Computed values

According to rMS-RPBEl, Ga4Ru3Mn (space group P4/mmm, tetragonal) (on the lattice of MnFe3Ga4) has a total magnetic moment per atom of 0.30 μB per atom. According to rSCAN, BiAg6PS6 (space group R3, rhombohedral) has a mean atomic volume of 21.9 Å3/atom. At the GAM level, C10H18Br2N4Se2Sn (space group P-1) (remark: doubtful) shows a m_e* of 2.71 m0. According to PBEsol, VNbF6 (space group Fm-3m, cubic) (remark: not the ground state) has a total magnetic moment per atom of 0.25 μB per atom. At the HSE06 level, SnNi7 (space group P-6m2, hexagonal) (on the lattice of Ni7Ge) (remark: doubtful: a control may not isolate what it is meant to, or may not be quite as described) shows a total magnetic moment per atom of 0.64 μB per atom. According to r2SCAN, TaIr3Ga2 (space group P4/mmm) (at 5 GPa) has a length of lattice vector a of 2.904 Å, a unit cell dimension c of 10.09 Å, a mass per unit volume of 17.50 g/cm³ and a mean nearest-neighbour (NN) spacing of 2.620 Å. At the r2SCAN level, V2KBr6 (space group P-31m, trigonal) (spins alternating (0001) planes) shows a length of lattice vector a of 6.733 Å, a unit cell dimension c of 7.214 Å, a mass per unit volume of 3.637 g/cm³ and a mean nearest-neighbour (NN) spacing of 2.666 Å. According to PBEsol, AlRuNbMg (space group F-43m, cubic) has a length of lattice vector a of 6.253 Å, a mass per unit volume of 6.664 g/cm³ and a mean nearest-neighbour (NN) spacing of 2.708 Å. At the OFR2 level, Cd7Ir3 (space group Im-3m, cubic) (-1.5% biaxial strain in the (111) plane, other dimensions held) shows a density of states within about 0.4 eV of the Fermi energy of 0.491 states/eV per atom. At the r2SCAN level, Mg5Hg3S7Se (space group P3m1, trigonal) shows a m_e* of 0.20 m0. According to PBEsol, Rb2InGaAs2O (space group Cm) (at 3 GPa) has a calculated minimum direct energy gap of 1.147 eV. According to MACE-MPA-0 (machine-learned potential), U2RbKO6 (space group Fm-3m, cubic) (+3% uniaxial strain along [111], other dimensions held) has a strain-induced change in total energy of 8.531 meV atom⁻¹ and a uniaxial stress σ (positive in tension) of 5.463 GPa.